Computed values

[transition-state theory on r²SCAN+rVV10] Cr/Au(111) (single adatom, B step, triangular microfacet) (remark: this method missed its lab check on barriers): Γ_edge per path for hops along the step foot at 25 °C = 1.4e+07 s⁻¹, Γ_edge per path for hops along the step foot at 100 °C = 1.6e+08 s⁻¹, Γ_edge per path for hops along the step foot at 250 °C = 2.5e+09 s⁻¹, Γ_edge per path for hops along the step foot at 400 °C = 1.1e+10 s⁻¹
[r²SCAN on HSE06 geometries] wurtzite ZnO, Ag_{Zn}-F_{O} associate, charge +1, spin 1/2, about Cs symmetry, nucleus: Ag with 3 O at 2.05 to 2.14 Å, part of the defect and with the most spin: net spin within the atom's Voronoi cell = 0.363 electrons